HSE06 run on Na6TlF12 (space group R-3, #148) finished: calculated smallest direct gap = 2.77 eV, calculated Eg^SOC = 2.72 eV